DFT results

r²SCAN+rVV10 gives La<sub>10</sub>Tc<sub>2</sub>Br<sub>15</sub> (No. 2) a mean Bader basin volume (La) of 24.3 Å³, a mean Bader basin volume (Tc) of 33.4 Å³ and a mean Bader basin volume (Br) of 41.2 Å³.

r²SCAN gives LaV<sub>4</sub>Fe<sub>8</sub> (No. 139) a states at the Fermi level per eV per atom of its element (La 5d) of 0.38, a states at the Fermi level per eV per atom of its element (La 4f) of 0.037, a states at the Fermi level per eV per atom of its element (V 3d) of 0.59 and a states at the Fermi level per eV per atom of its element (Fe 3d) of 0.27.

r²SCAN+U predicts that LiZnNiF<sub>6</sub> (No. 102) has an electron mass (in the ab plane) of 2.1 m_e and an electron mass (along c) of 18 m_e.

r²SCAN predicts that CaPdP (No. 109) has a states at the Fermi level per eV per atom of its element (Ca 3d) of 0.17, a states at the Fermi level per eV per atom of its element (Pd 4d) of 0.28 and a states at the Fermi level per eV per atom of its element (P 3p) of 0.45.

r²SCAN predicts that Sr<sub>4</sub>Rh<sub>2</sub>Ga<sub>3</sub> (No. 12) has a width of hyperbolic range of 0.00 eV and a mean interband ε2 from 800 to 2500 nm of 30.

HSE gives Fr<sub>4</sub>NaCl<sub>5</sub> (No. 166) a calculated band gap of 5.4 eV.

HSE gives LiNdP4O12 (C2/c) (remark: 4f levels left out) a calculated band gap of 8.1 eV.

r²SCAN+rVV10 gives CsHg2VCl8 (P-1) a quadrupole coupling size (V) of 8.94 MHz and a highest NQR line (V) of 1.87 MHz.